Calculated properties

Hf₂TiGe₂ (space group #127)
functional: SCAN+rVV10
formation energy per atom: -0.8 eV per atom

GdPdSn (space group #189)
functional: GGA-PBEsol
formation energy per atom: -1.0 eV per atom